{"compound": "Zn2CdBeS4", "space_group": "R3m, rhombohedral", "method": "r2SCAN+D3(BJ)-ATM+SOC", "heat of formation [eV/atom]": -0.97}
{"compound": "Sn3Pb3S2Se4", "space_group": "P-3m1, trigonal", "system": "uniaxial strain ∥ [1-100]: +2.25%, transverse dimensions constant", "method": "PET-OMAD-S (machine-learned potential)", "strain energy [meV atom⁻¹]": 3.298, "longitudinal stress in uniaxial tension (+) or compression (−) [GPa]": 1.709}
{"compound": "SnPdMg4", "space_group": "I422, tetragonal", "method": "DFT-r2SCAN", "heat of formation [eV/atom]": -0.28}
{"compound": "CuAgTi2", "space_group": "P4mm, tetragonal", "method": "DFT-PBEsol", "lowest zone-centre optic mode frequency (negative when imaginary) [cm-1]": 153.9, "phonon-limited basal-plane resistivity at 300 K [μΩ·cm]": 16.01, "ρc (phonon-limited, 300 K) [μΩ·cm]": 23.95, "total EPC strength λ": 0.261, "electron MFP at 300 K [nm]": 7.150}
{"compound": "AuSr2Sb", "space_group": "Amm2, orthorhombic", "method": "PET-OMAD-S (machine-learned potential)", "atomic volume [A^3/atom]": 30.7}
{"compound": "AlIn3AsSb3", "space_group": "Cm", "method": "EV93", "CBM effective mass [m0]": 0.04}
{"compound": "B4PAs2Sb", "space_group": "Pmm2, orthorhombic", "method": "DFT-PBEsol", "directional harmonic mean hole mass ⟨1/mh*⟩⁻¹ [m0]": 0.239, "arithmetic mean of the Voigt and Reuss shear moduli [GPa]": 118.8, "isotropic Young's modulus in the Voigt–Reuss–Hill (VRH) scheme [GPa]": 276.2, "Poisson's ratio νH in the Hill approximation": 0.162, "Vickers hardness (empirical model) [GPa]": 17.95}
{"compound": "ScRbC2O6", "space_group": "R-3, rhombohedral", "method": "HSE12s", "calculated bandgap energy [eV]": 5.94}